Calculated properties

Calculations on Ba2Ca2Zn3As3F5 [R-3m] with DFT (r2SCAN) yield a magnetic moment of 0.00 μB per atom.
Calculations on Ti6Sn7O26 [P21] with DFT (r2SCAN) yield a magnetic moment of 0.00 μB per atom.
With r²SCAN+U, we obtain for NaCr2RhO8 [C2/m] a magnetic moment of 0.00 μB per atom.
With r²SCAN+U, we obtain for Na2CuOsO6 [I4/m] a magnetic moment of 0.00 μB per atom.
With DFT (r2SCAN), we obtain for CaMg5Ta2O2N6 [Pm] a magnetic moment of 0.00 μB per atom.
With r²SCAN+U, we obtain for La3Co2NbO9 [P21/c] a magnetic moment of 0.00 μB per atom.
With DFT (r2SCAN), we obtain for ZnAl2GeSb4 [I-42m] a magnetic moment of 0.00 μB per atom.
Calculations on Ge5Si [Pbam] with DFT (r2SCAN) yield a magnetic moment of 0.00 μB per atom.
Calculations on PbMoO4 [I41/amd] with hybrid DFT (HSE06) yield a magnetic moment of 0.00 μB per atom.
Calculations on ordered Sc0.25Al0.75N [Amm2] with DFT (r2SCAN) yield a magnetic moment of 0.00 μB per atom.
Calculations on Mg5Al15O3 [P4/mmm] with DFT (r2SCAN) yield a magnetic moment of 0.00 μB per atom.
Calculations on ordered In0.25Al0.75As [P-43m] with hybrid DFT (HSE06) yield a magnetic moment of 0.00 μB per atom.
With DFT (r2SCAN), we obtain for AgZn2Al [R-3m] a magnetic moment of 0.00 μB per atom.
With DFT (r2SCAN), we obtain for Pd3AuSb6Te2 [R-3] a magnetic moment of 0.00 μB per atom.
Calculations on GeSb4SiO7(BO3)2 [P1] with hybrid DFT (HSE06) yield a magnetic moment of 0.00 μB per atom.
With hybrid DFT (HSE06), we obtain for LaAcAl2O6 [Fm-3m] a magnetic moment of 0.00 μB per atom.